Simulation summary

an O vacancy with added N near the interface of amorphous SiO2 on amorphous InGaZnO4, 2.2 Å into the amorphous InGaZnO4 from interface 2; HSE06 hybrid DFT (remark: one site in one model; the defect moves or rebonds away from this site; this method missed its lab check); A_iso(14N) of the atom with the highest spin population, q = +3 21.8 MHz
α-cristobalite SiO2(101) with 4.9 single silanols per nm², band of the O-H stretch of weakly hydrogen-bonded OH bonded to Si (the higher in wavenumber of 2 such; 3 modes per cell) at the reacting site before the step Al-O-H* + HfCl4 → Al-O-HfCl3* + HCl (earlier: AlMe3 monomer binds at O-H and loses Me as CH4, then H2O replaces the grafted group's Me with OH, releasing CH4 (twice)), 1.6 nm² cell; r2SCAN+rVV10 (remark: such values missed their lab check in r2SCAN+rVV10); harmonic freq. (intensity-weighted avg.) 3773 cm-1; ν̃_harm with H replaced by ²H 2749 cm-1
boron adatom on gold (100); transition-state theory on RPBE (remark: the same calculation in r2SCAN+rVV10 missed its lab check on barriers; the saddle lies beneath the surface; the prefactor is assumed, and may be tenfold off); surface-diffusion hop rate per path, lowest-barrier direction, 25 °C 81 s⁻¹; surface-diffusion hop rate per path, lowest-barrier direction, 100 °C 16000 s⁻¹; surface-diffusion hop rate per path, lowest-barrier direction, 250 °C 6.8e+06 s⁻¹; surface-diffusion hop rate per path, lowest-barrier direction, 400 °C 2.1e+08 s⁻¹
Ta2C (space group P-3m1), V migration by the vacancy mechanism, on Ta's site, paired with a vacancy of Ta; PBEsol on r2SCAN geometries (remark: the same calculation in r2SCAN missed its lab check); activation energy of diffusion at a fixed vacancy concentration 3.16 eV
monoclinic ZrO2 (space group P21/c), Sr on Zr's site next to a vacancy of O, charge +1, spin 1/2, on the O site with 3 Zr at a mean 2.09 Å, about C1 symmetry, nucleus: Zr with 7 O at 2.03 to 2.26 Å, 2.17 Å from the atom with the most spin; HSE06 hybrid DFT (remark: this charge is never the stable one); ⁹¹Zr nuclear quadrupole coupling constant (NQCC) 15.5 MHz; EFG asymmetry parameter η 0.81; spin-up minus spin-down electron count in the atom's Voronoi cell -0.006 electrons; integrated s spin density inside the atomic PAW sphere -0.001 electrons; p contribution to the site's PAW-sphere spin magnetisation 0.001 electrons; d-orbital spin population in the atom's PAW sphere -0.007 electrons
Si-site vacancy in the interface region of SiO₂ on a 4H-SiC(112̄0) substrate, in 4H-SiC, 6.8 Å from interface 1, site coordinated by 4 C; HSE06 hybrid DFT (remark: one site in one model; this method missed its lab check); isotropic C1̄3 hyperfine coupling of the atom with the most spin at charge state -1 46.5 MHz
4H-silicon carbide, S–P complex (S_C–P_Si), 4H polytype, charge +1, on the Si site with 4 C at 1.88 to 1.89 Å and the C site with 4 Si at 1.88 to 1.90 Å, atom: S with 3 Si at 2.14 to 2.15 Å and 1 P at 2.63 Å, part of the defect; r2SCAN ΔSCF (remark: such values missed their lab check, which had only other elements); S 2p core-level binding energy shift relative to substitutional S on the C site in charge state +2 -1.27 eV; initial-state contribution to the S 2p core-level shift relative to substitutional S on the C site in charge state +2 -1.31 eV; final-state screening term in ΔEB(S 2p) relative to S_C(q = +2) 0.04 eV
non-crystalline In-Ga oxide of metal composition In:Ga = 1:5, Ga atom (neighbours O at 1.89, 1.92, 1.97, 1.99 and 2.25 Å; nearest metal Ga at 2.76 Å; 1.4 Å from the defect) at an O vacancy with one H 3.3 Å away (charge 0; as H on metal; the missing O was bonded to 3 Ga; the metals nearest to the vacant site are Ga at 1.4 Å, Ga at 1.8 Å, Ga at 2.2 Å, Ga at 3.2 Å and Ga at 3.6 Å); LAK on r2SCAN geometries (remark: not checked against measurements; a learned potential made the glass; the isotropic part lacks core polarization; this form is never the stable one in HSE06); isotropic hyperfine coupling a_iso of gallium-69 398 MHz; smallest-magnitude principal value of the ⁶⁹Ga hyperfine tensor 363 MHz; intermediate-magnitude principal value of the ⁶⁹Ga hyperfine tensor 367 MHz; principal value of A(⁶⁹Ga) with the largest magnitude 464 MHz
C (space group Fd-3m), Pd on C's site, in its lowest form at each charge; DD-r2SCAN (remark: the spin is unsure); relaxation volume ΔV_rel of the 0 charge state 12.7 Å3; slope of the defect formation energy versus biaxial strain in the (001) plane (tensile positive) for charge state 0 -666 meV/%; lowest slope of formation energy vs. tensile strain among defect orientations, uniaxial stress along [110], charge 0 -381 meV/%; strain sensitivity of the defect formation energy under [110] uniaxial tensile stress, signed maximum over orientations (q = 0) -278 meV/%
bare β-Si₃N₄ (0001) surface, reacted Pt(MeCp)Me3 (split into C9H15Pt (on N and Si) and H (on N)), surface coverage 0.67 nm⁻²; r2SCAN on r2SCAN+rVV10 geometries (remark: the surface is metastable, as it has a lower form; other products may be lower); adsorbate-induced vacuum level shift relative to the adsorbate-free surface -1.17 eV
indium phosphide (space group F4̄3m), Mn_In at the In core of the 90° Shockley partial dislocation, Burgers vector 1/6⟨112⟩, line along ⟨110⟩, glide plane (111), core structure: glide set, with the double-period reconstruction, one defect per 16.7 Å of line; HSE06 on r2SCAN geometries (remark: the same calculation in r2SCAN missed its lab check in Si); segregation energy to the dislocation for charge state 0, sign chosen so that positive means attraction 0.83 eV
missing O atom with S added, near the boundary of amorphous HfO₂ on amorphous In₂O₃, 5.4 Å into the a-HfO₂ from interface 1; TASK (remark: one site in one model; a metastable level in HSE06; includes a wider rearrangement of the stack; an unsure charge correction; the same calculation in HSE06 missed its lab check); Fermi level above the amorphous In₂O₃ VBM at which charge states +3 and +2 have equal formation energy 0.61 eV
a-InGaZnO (In:Ga:Zn = 10:1:1), O atom (bonded to 3 In and 1 Zn; 2.41 Å from the defect) at an O vacancy with one H 2.3 Å away (charge -1; as H on metal; the missing O was bonded to 3 In; the metals nearest to the vacant site are In at 1.5 Å, In at 1.9 Å, In at 2.3 Å, In at 3.1 Å and In at 3.5 Å); r2SCAN meta-GGA (remark: such values missed their lab check; a learned potential made the glass; it may ionize in a larger cell; metals trap two of the electrons, and in HSE06 such forms are almost never as stable as charge +1); ¹⁷O NMR quadrupolar coupling parameter C_Q -1.59 MHz; EFG asymmetry parameter η 0.45
gallium nitride, Fe–B complex (Fe_Ga–B_Ga), charge -1, spin 2, about C1 symmetry, nucleus: Ga with 4 N at 1.91 to 1.97 Å, 3.19 Å from the atom with the most spin; HSE06 hybrid DFT (remark: the isotropic part lacks core polarization); smallest-magnitude principal value of the ⁶⁹Ga hyperfine tensor 7.30 MHz; intermediate-magnitude principal value of the ⁶⁹Ga hyperfine tensor 8.23 MHz; principal value of A(⁶⁹Ga) with the greatest magnitude 9.53 MHz
amorphous Ga2O3, O atom (bonded to 3 Ga; 2.61 Å from the defect) at an O vacancy (charge 0; the missing O was bonded to 3 Ga; nearest metals Ga at 1.6 Å, Ga at 1.6 Å, Ga at 2.7 Å, Ga at 3.1 Å and Ga at 3.6 Å); LAK on r2SCAN geometries (remark: such values missed their lab check; a learned potential made the glass); ¹⁷O NMR quadrupolar coupling parameter C_Q 4.77 MHz
a-InGaZnO (In:Ga:Zn = 2:3:1), O atom (bonded to 3 Ga at 1.81 to 1.90 Å), quenched sample no. 6, free of defects; r2SCAN with semicore states (remark: such values missed their lab check; a learned potential made the glass); ¹⁷O NMR quadrupolar coupling parameter C_Q 6.08 MHz
pristine Pd(111), ordered monolayer of the carboxylic acid C7H6O2 (R-COOH → RCOO* + ½ H2, R = phenyl); r2SCAN+rVV10 on rev-vdW-DF2 geometries (remark: this kind of calculation missed its lab check; r2SCAN+rVV10's magnetism here may be an artefact; at one density or more, without spin, though the layer may be magnetic); molecular areal density of lowest energy per molecule (candidates 3.81, 4.36 and 5.09) 5.09 molecules/nm²
zinc-blende GaAs (space group F-43m), N on As's site next to O on As's site, charge +1, Cs symmetry, local vibrational mode: the 4th highest of 6, shared by the defect's N and O; r2SCAN meta-GGA; fraction of the mode's kinetic energy localized on the defect's N atom 0.56; fraction of the mode's kinetic energy localized on the defect's O atom 0.39; displacement angle θ relative to ⟨111⟩ (defect N) 2 deg
O loss from WOF₄* to give WF₄* and O* on the Si-terminated (112) facet of tetragonal-phase WSi₂ already carrying 5.6 I adatoms per nm², surface cell area 1.24 nm²; harmonic transition-state theory on optB88-vdW//rev-vdW-DF2 (remark: the same calculation in rev-vdW-DF2 missed its lab check on clean surfaces' barriers; the layer has a lower arrangement that the search missed; the surface itself rearranges; the layer rearranges into a higher form than its reference, and a lower one may exist; may include a further rebuilding of the surface; DFT didn't follow the whole path; may be too fast, as any rise to the separated fragments isn't counted); log₁₀ of the reaction probability per gas-surface collision at 300 °C, without blocking by the layer -21.8
an extra W atom in organosilicate glass (SiCOH) with two methyl groups to three Si, charge 0, mean over cells' lowest sites; HSE06 on r2SCAN geometries (remark: not checked against measurements; the glass is a bond-switching model); incorporation energy relative to an isolated W atom -2.42 eV
aqueous cleavage of the Si-O bond of Si(C(CH3)3)(CH3)2-OSiH3 (a cluster model of a silylated oxide or low-k film) by HF, direct mechanism with no adduct intermediate, 3 additional explicit waters, etchant concentration 1 mol/L; r2SCAN-D4/SMD//B3LYP-D4 (remark: this method missed its lab check; the change with temperature is unreliable); log10(k_Eyring/s⁻¹) per bond at 80 °C with 1 mol/L etchant -5.4
Ce_Zn-doped Zn₂SnO₄ (P₄₁₂₂) at 6.25% site fraction, 1.5×10²¹ Ce/cm³, uncharged dopants in a regular array, each next to 4 oxygen atoms, r2SCAN lattice as before doping, point symmetry 2 at the dopant, SOC ignored; LAK on r2SCAN geometries (remark: not checked against measurements); change in VBM energy due to doping, with the host atom cores as reference -0.068 eV; Bloch spectral weight of the VB edge 94 %; Ce share of the VB edge 0.2 %; exchange splitting of the valence band maximum (minority minus majority spin) 0.001 eV; host-core-aligned shift of the conduction band minimum (CBM) with doping 0.093 eV; conduction-band-edge spectral weight after doping 90 %
zinc oxide, Si–Ag complex (Si_Zn–Ag_Zn), charge +2, C1 symmetry, local vibrational mode: the 3rd highest of 4; r2SCAN meta-GGA (remark: its lab check passed, but had no case like this); harmonic frequency 813 cm-1; harmonic frequency with the defect's ²⁸Si replaced by ³⁰Si 801 cm-1
tetragonal barium titanate (space group P4mm), Au substitutional on Ba; r2SCAN meta-GGA (remark: the perfect host is probably unstable at 0 K; this charge state isn't settled); distance between Au and its nearest neighbor O in the +3 charge state 2.00 Å; distance of the Au atom from the lattice site, charge +3 1.39 Å
Mo(CH₂CHCHCH₂)(CH₂CHCCH₂)* → Mo(CH₂CHCHCH₂)* + CH₂CHCCH₂* on Mo(110) precovered with 8.0 O atoms/nm², surface cell area 1.12 nm²; harmonic transition-state theory on rev-vdW-DF2 (remark: this method missed its lab check on clean surfaces' barriers; the layer rearranges into a higher form than its reference, and a lower one may exist; DFT didn't follow the whole path); log10 k_fwd (s⁻¹) at 200 °C -0.5; log10 k_fwd (s⁻¹) at 300 °C 1.9; log10 k_fwd (s⁻¹) at 400 °C 3.6; common logarithm of the rate constant of the back reaction in s⁻¹ per site, at 300 °C and unit coverages 1.6
A-lanthanum oxide, C substitutional on La, N↑ − N↓ equivalent to 0 μB at q = +1 and 1 μB at q = 0; HISS (remark: one charge is never the lowest (negative U); such values missed their lab check); vertical optical ionization energy, electron to the conduction band, initial charge state 0 1.69 eV
the reaction HCHO* → HCO* + H* on Rh(111) precovered with 3.0 PF3 per nm², 1.01 nm² cell; RPBE//rev-vdW-DF2 (remark: any barrier to entering the layer is left out); transition-state energy relative to the gas-phase reactant -0.09 eV
the reaction cyclo[C(CH3)(SiH)CHCHCHCH]* → (MeCp)* + SiH* on Si-terminated ZrSi2(021) (axes c < a < b); RPBE//rev-vdW-DF2; intrinsic activation energy of the surface step, from the adsorbed reactant 0.24 eV
MgZn3Se4 (space group P-43m), C on Mg's site, an ordered alloy; DD-RSH-CAM; distance between C and its nearest neighbor Se in the +2 charge state 2.02 Å; distance of the C atom from the lattice site, charge +2 0.06 Å; distance between C and its nearest neighbor Se in the +1 charge state 1.94 Å; distance of the C atom from the lattice site, charge +1 0.55 Å; distance between C and its nearest neighbor Se in the -1 charge state 1.72 Å; distance of the C atom from the lattice site, charge -1 2.87 Å
gaseous AlMe2Br, name: bromodimethylaluminium; binary-encounter-Bethe (BEB) theory on G0W0 levels//ωB97X-D3(BJ) (remark: not checked against measurements); total electron impact ionisation cross-section at 100 eV 13.0 Å²; total electron impact ionisation cross-section at 200 eV 9.84 Å²; total electron impact ionisation cross-section at 500 eV 5.54 Å²; total electron impact ionisation cross-section at 1000 eV 3.30 Å²
AlH* → Al* + H* on Al-terminated NiAl(100); RPBE//rev-vdW-DF2 (remark: this method puts whole depositions too far uphill); surface reaction energy ΔE, each adsorbate in its own cell -0.15 eV
interstitial O in amorphous Ga-Zn oxide (Ga:Zn = 1:5), mean over sites; HISS (remark: a learned potential made the glass; not checked against measurements; it may sooner change its charge at some sites; a lower hop is often missed); lowest single-hop barrier (charge -2, the spare oxide ion moves on) 0.91 eV